Calculated properties

Formula	Symmetry	Case	Method	Remark	Result	experiment
LiGaS2	-	(11-20) film, about 8 Å thick (on the ordered crystal's own axes)	PBE0@PBE	-	computed band gap 3.96 eV	-
Cd₂ZnS₂Se	Imm2, orthorhombic	-	Stillinger-Weber (force field)	-	volume 24.1 Å³/atom	-
Cd₂SiO₄	Pbam, orthorhombic	-	HSE06+D4	-	computed band gap 2.40 eV	-
BiSbTe₃	C2/m, monoclinic	-	PBE+D3(BJ)	-	volume 32.4 Å³/atom	-
WSiC₂	P6₃mc, hexagonal	neutral Si vacancy, 32-atom cell	PBEsol	-	mean outward shift of the defect site's first shell of neighbours 0.202 Å; largest shift of a host atom 0.337 Å	-
Ga₂AlPAs₂	Pm, monoclinic	neutral As on the P site (next to 3 Al and 1 Ga), 24-atom cell	HSE06@PBE	-	computed widest gap near the Fermi level 1.865 eV; computed gap between filled and empty levels 1.865 eV	-
ordered InP₀.₂As₀.₈	R3m, rhombohedral	-	PBE	without LO-TO splitting	highest zone-center phonon frequency 296 cm-1	-
rutile GeO₂	-	(110) slab, 12.5 Å film	r²SCAN+D3(BJ)-ATM	-	surface energy 1.32 J/m2	-
Mg2TiGeO6	R3	-	PBEsol	-	volume 9.9 Å³/atom	-
beta-Si₃N₄	-	(0001) slab, 7.3 Å film	PBE+D3(BJ)	-	electron affinity 4.03 eV	Si3N4 (amorphous): electron affinity 2.1 eV
Cd₄Hg₂SeSTe₄	C2, monoclinic	-	Stillinger-Weber (force field)	-	transverse speed of sound in a polycrystal 1.778 km/s; elastic Debye temperature 187.8 K	-
Co₂Pt₃CuAl₆	Pmm2, orthorhombic	-	PBEsol	-	density 9.794 g/cm³; mean distance to the nearest neighbour 2.522 Å; lattice constant a 3.182 Å; lattice constant b 4.062 Å; lattice constant c 12.18 Å; mean distance from Pt to its 8 nearest neighbours 2.611 Å	-
Sc₃Al₂InN₆	Cm, monoclinic	-	SevenNet-0 (machine-learned potential)	-	volume 10.8 Å³/atom	-
B1 RbH	-	(110) slab, 6.3 Å film	PBE+D3(BJ)	-	electron affinity 1.13 eV	-
TiAg	P4/nmm, tetragonal	(110) slab, 8.0 Å film	LDA	-	work function 4.28 eV	-
AlBN₂	P-4m2, tetragonal	Si incorporated on the Al sublattice, 1 in 8	LAK	doubtful: it includes the strain energy of another functional's geometry	substitution energy 2.77 eV	-
HfNbSe4	-	sheet	WC	-	density of states within about 0.4 eV of the Fermi level 0.432 states/eV per atom	-
YGaO₃	R-3c, rhombohedral	-	WC	-	hole mass (harmonic mean over directions) 1.249 m_e	-
ordered Zr₀.₅Ti₀.₅Si	Pmn2₁, orthorhombic	vanadium incorporated on the Ti sublattice, 1 in 8	PBE	-	density of states within about 0.4 eV of the Fermi level 0.409 states/eV per atom	-
Sr2HfTiO6	I4/m	neutral Ti-on-Sr antisite, 30-atom cell, from the pure elements	AM05	doubtful: it includes the strain energy of another functional's geometry	formation energy 3.60 eV	-
YIn₂N₃	Immm, orthorhombic	(001) slab, 10.0 Å film	vdW-DF-C09	-	work function 4.84 eV	-
Al2PAs	R-3m	neutral Al vacancy, 52-atom cell, from the pure elements	MACE-MPA-0 (machine-learned potential)	-	formation energy 1.63 eV	-
calcite-type GaBO3	R-3c	neutral B vacancy, 40-atom cell	PBEsol	-	net spin moment of the cell 3 μB; largest spin moment on one atom 0.743 μB	-
GeTe	-	two-dimensional structure	PBE	-	electron affinity 3.37 eV	-